formula; system; functional; remark; result
a free-standing (110) film of 8 cation layers cut from monoclinic (P21/c) ZrO2; 1×2 cell, bare; r2SCAN+rVV10; not checked against measurements; "effective coordination number in cation layer 1 (counted from the surface, mean of both faces) 5.3; effective coordination number in cation layer 2 (counted from the surface, mean of both faces) 6.5; effective coordination number in cation layer 3 (counted from the surface, mean of both faces) 6.7; effective coordination number in cation layer 4 (counted from the surface, mean of both faces) 6.7"
free-standing (101) slab of polar orthorhombic (Pca21) Hf0.5Zr0.5O2 with 10 cation layers; polar axis c, Hf and Zr in alternate planes, bare; r2SCAN+rVV10; not checked against measurements; "effective coordination number in cation layer 1 (counted from the polarization's positive face) 5.2; effective coordination number in cation layer 2 (counted from the polarization's positive face) 6.6; effective coordination number in cation layer 3 (counted from the polarization's positive face) 6.6; effective coordination number in cation layer 4 (counted from the polarization's positive face) 6.6; effective coordination number in cation layer 5 (counted from the polarization's positive face) 6.6; effective coordination number in cation layer 6 (counted from the polarization's positive face) 6.5"
free-standing (010) slab of polar orthorhombic (Pca21) HfO2 with 6 cation layers; polar axis c, at -1.5% biaxial strain, bare; r2SCAN+rVV10; not checked against measurements; "effective coordination number in cation layer 1 (counted from the surface, mean of both faces) 5.1; effective coordination number in cation layer 2 (counted from the surface, mean of both faces) 6.0; effective coordination number in cation layer 3 (counted from the surface, mean of both faces) 6.9"